r2SCAN-D4//ωB97X-D3(BJ) predicts that the gas-phase ion-pair formation e⁻ + SnF(NH2)3 → Sn(NH2)3⁺ + F⁻ + e⁻ (remark: not checked against measurements; a structure keeps a stray imaginary mode) has a reaction threshold energy from thermochemistry at 0 K of 8.36 eV.
r2SCAN gives interstitial H in amorphous InGaZnO4 of low density (5.53 g/cm³) (charge -1, with H bonded to In at 1.72 Å, and 2.46 Å from the nearest O) (remark: a learned potential made the glass; this method's wavenumbers just missed their lab check) a highest harmonic vibrational frequency of H of 1786 1/cm and a net Bader charge of H of -0.32 e.